With HSEsol+SOC, we obtain for Al$_{2}$Pd$_{2}$TaV [P-4m2] a volume of 16.9 Å³ per atom.